compound & space group & system & theory & remark & result \\
\hline
HfSiO4 & I41/amd & La on Hf's site next to Y on Hf's site, in its lowest form at each charge & DD-r²SCAN & the supercell may bias an open shell's anisotropy; not checked against measurements & ∂E^f/∂ε$_{biax}$, (001) plane, tensile ε > 0, q = -1, E$_F$ = VBM -504 meV/%; strain derivative of the defect formation energy for uniaxial stress along [100] (tensile strain positive), charge state -1, E$_F$ at the VBM, minimum over defect orientations -255 meV/%; upper limit over orientations of the formation energy vs. tensile strain slope, uniaxial stress along [100], charge -1, Fermi energy at the valence band edge -222 meV/% \\
monoclinic zirconium dioxide & - & C substitutional on O neighboring a Ga substitutional on Zr, most stable geometry for each charge state & HSE06 hybrid DFT & the supercell may bias an open shell's anisotropy; not checked against measurements & ∂E^f/∂ε$_{biax}$, (001) plane, tensile ε > 0, q = +2, E$_F$ = VBM -134 meV/%; rate of change of formation energy with axial tensile strain, stress applied along [100] only, charge +2, electron chemical potential at the valence band maximum -69 meV/% \\
monoclinic gallium(III) oxide & - & Hf substitutional on Ga neighboring a Li substitutional on Ga, most stable geometry for each charge state & HSE06 hybrid DFT & the supercell may bias an open shell's anisotropy; not checked against measurements & ∂E^f/∂ε$_{biax}$, (001) plane, tensile ε > 0, q = +1, E$_F$ = VBM -190 meV/%; rate of change of formation energy with axial tensile strain, stress applied along [100] only, charge +1, electron chemical potential at the valence band maximum -59 meV/% \\
HZO & Pc & Y substitutional on Hf neighboring H at an interstitial site, ordered alloy, lowest-energy configuration for each charge state & r2SCAN meta-GGA & the supercell may bias an open shell's anisotropy; not checked against measurements & ∂E^f/∂ε$_{biax}$, (001) plane, tensile ε > 0, q = +1, E$_F$ = VBM -146 meV/%; rate of change of formation energy with axial tensile strain, stress applied along [100] only, charge +1, electron chemical potential at the valence band maximum -30 meV/% \\
α-aluminum oxide & R$\bar{3}$c & F substitutional on O neighboring a Zn substitutional on Al, most stable geometry for each charge state & HSE06 hybrid DFT & the supercell may bias an open shell's anisotropy; not checked against measurements & ∂E^f/∂ε$_{biax}$, (001) plane, tensile ε > 0, q = +1, E$_F$ = VBM -115 meV/%; strain derivative of the defect formation energy for uniaxial stress along [100] (tensile strain positive), charge state +1, E$_F$ at the VBM, minimum over defect orientations -69 meV/%; upper limit over orientations of the formation energy vs. tensile strain slope, uniaxial stress along [100], charge +1, Fermi energy at the valence band edge -16 meV/% \\
monoclinic hafnia & - & C substitutional on O neighboring an Y substitutional on Hf, most stable geometry for each charge state & r2SCAN meta-GGA & the supercell may bias an open shell's anisotropy; not checked against measurements & slope of the defect formation energy versus biaxial strain in the (001) plane (tensile positive) for charge state 0 -251 meV/%; strain coefficient of the formation energy for uniaxial stress along [100], tension positive, charge state q = 0 -117 meV/% \\
α-quartz silicon dioxide & P3$_2$21 & Ga substitutional on Si neighboring H at an interstitial site, most stable geometry for each charge state & HSE06 hybrid DFT & the supercell may bias an open shell's anisotropy; not checked against measurements & ∂E^f/∂ε$_{biax}$, (001) plane, tensile ε > 0, q = +1, E$_F$ = VBM -41 meV/%; strain derivative of the defect formation energy for uniaxial stress along [100] (tensile strain positive), charge state +1, E$_F$ at the VBM, minimum over defect orientations -35 meV/%; upper limit over orientations of the formation energy vs. tensile strain slope, uniaxial stress along [100], charge +1, Fermi energy at the valence band edge 1 meV/% \\
C-type yttria & - & Ge substitutional on Y neighboring a N substitutional on O, most stable geometry for each charge state & r2SCAN meta-GGA & the supercell may bias an open shell's anisotropy; not checked against measurements & biaxial strain coefficient of the defect formation energy ((001) plane, tensile positive), lowest value over all orientations, charge state +1, Fermi energy at the valence-band edge 53 meV/%; (dE_f/dε_∥)_max over orientations, (001) biaxial strain, tension positive, q = +1, E$_F$ = E$_{VBM}$ 114 meV/%; strain derivative of the defect formation energy for uniaxial stress along [110] (tensile strain positive), charge state +1, E$_F$ at the VBM, minimum over defect orientations 3 meV/%; upper limit over orientations of the formation energy vs. tensile strain slope, uniaxial stress along [110], charge +1, Fermi energy at the valence band edge 65 meV/% \\
sinoite (disilicon dinitride oxide) & - & Sc substitutional on Si, most stable geometry for each charge state & DD-r²SCAN & the supercell may bias an open shell's anisotropy; not checked against measurements & ∂E^f/∂ε$_{biax}$, (001) plane, tensile ε > 0, q = +1, E$_F$ = VBM -152 meV/%; rate of change of formation energy with axial tensile strain, stress applied along [100] only, charge +1, electron chemical potential at the valence band maximum -108 meV/% \\
rutile SnO2 & P42/mnm & Pt on Sn's site, in its lowest form at each charge & r2SCAN meta-GGA & the supercell may bias an open shell's anisotropy; not checked against measurements & ∂E^f/∂ε$_{biax}$, (001) plane, tensile ε > 0, q = +1, E$_F$ = VBM 101 meV/%; rate of change of formation energy with axial tensile strain, stress applied along [100] only, charge +1, electron chemical potential at the valence band maximum 20 meV/% \\